Calculated properties

| Crystal | Space group | System | Theory | Remark | Result |
|---|---|---|---|---|---|
| ScRh4Ga3 | R-3m | Pd substituting for Rh (8-fold site), 1 in 16 | mBEEF | - | density of electronic states g(E) within roughly 0.4 eV on either side of the Fermi level 0.357 states/eV per atom |
| ScAu | Pm-3m | Hf substituting for Sc, 1 in 16 | r²SCAN+SOC | - | density of electronic states g(E) within roughly 0.4 eV on either side of the Fermi level 0.728 states/eV per atom |
| FePt5 | P-62m | Mn substituting for Fe, 1 in 6 | r²SCAN+rVV10 | - | density of electronic states g(E) within roughly 0.4 eV on either side of the Fermi level 0.897 states/eV per atom; electron spin polarization in an energy window around EF -11.73 %; total spin moment per cell 32.47 Bohr magnetons; highest spin moment of any atom 4.127 Bohr magnetons |
| intermetallic RbIn₄ | I4/mmm | - | DFT-r2SCAN | - | density of electronic states g(E) within roughly 0.4 eV on either side of the Fermi level 0.336 states/eV per atom |
| intermetallic MnAu₅Cu | P4/mmm | neutral missing Mn atom (V_Mn), supercell of 28 atoms | DFT-r2SCAN | - | density of electronic states g(E) within roughly 0.4 eV on either side of the Fermi level 0.238 states/eV per atom; electron spin polarization in an energy window around EF 7.46 %; total spin moment per cell 14.48 Bohr magnetons; highest spin moment of any atom 4.327 Bohr magnetons |
| Sc₅SbTe₄ | I4/m | - | r²SCAN+SOC | - | density of electronic states g(E) within roughly 0.4 eV on either side of the Fermi level 0.699 states/eV per atom |
| hafnium titanium fluoride (HfTiF₆) | Fm-3m | Lu substituting for Hf (Lu_Hf), 1-in-4 replacement | DFT-PBEsol | - | density of electronic states g(E) within roughly 0.4 eV on either side of the Fermi level 0.439 states/eV per atom; electron spin polarization in an energy window around EF 99.03 %; total spin moment per cell 7 Bohr magnetons; highest spin moment of any atom 1.330 Bohr magnetons |
| intermetallic Mg₃Ag₂Al₇ | R-3m | Si substituting for Al (Si_Al) (7-fold site), 1-in-28 replacement | r²SCAN+SOC | doubtful | density of electronic states g(E) within roughly 0.4 eV on either side of the Fermi level 0.314 states/eV per atom |
| scandium sulfide (Sc₃S₄) | P-1 | Br substituting for S (Br_S) (5-fold site), 1-in-16 replacement | DFT-PBEsol | - | density of electronic states g(E) within roughly 0.4 eV on either side of the Fermi level 0.344 states/eV per atom |
| intermetallic NiCu₂Zn₃ | P-3m1 | Ag substituting for Cu (Ag_Cu) (site 3 of 3), 1-in-12 replacement | optB86b-vdW | - | density of electronic states g(E) within roughly 0.4 eV on either side of the Fermi level 0.348 states/eV per atom |
| tungsten titanium carbide (WTiC₂) | Pmm2 | Ta substituting for Ti (Ta_Ti), 1-in-8 replacement | DFT-HSE06 | - | density of electronic states g(E) within roughly 0.4 eV on either side of the Fermi level 0.411 states/eV per atom |
| platinum nickel germanide (PtNi₃Ge₂) | P4mm | Ga substituting for Ge (Ga_Ge) (next to 5 Ni and 4 Pt), doped with 12.5% gallium | DFT-r2SCAN | - | density of electronic states g(E) within roughly 0.4 eV on either side of the Fermi level 0.263 states/eV per atom |
| intermetallic CaCu₂Ga₃ | P6/mmm | Pt substituting for Cu (Pt_Cu), 1-in-12 replacement | DFT-r2SCAN | - | density of electronic states g(E) within roughly 0.4 eV on either side of the Fermi level 0.257 states/eV per atom |
| intermetallic BaIr₂Ga₅ | C2/m | - | DFT-HSE06 | - | density of electronic states g(E) within roughly 0.4 eV on either side of the Fermi level 0.358 states/eV per atom |
| intermetallic Sc₄HfRu | P4/mmm | W substituting for Sc (W_Sc) (13-fold site), 1-in-16 replacement | DFT-r2SCAN | - | density of electronic states g(E) within roughly 0.4 eV on either side of the Fermi level 1.004 states/eV per atom |
| B2 TiRu | Pm-3m | - | r²SCAN+SOC | - | density of electronic states g(E) within roughly 0.4 eV on either side of the Fermi level 0.248 states/eV per atom |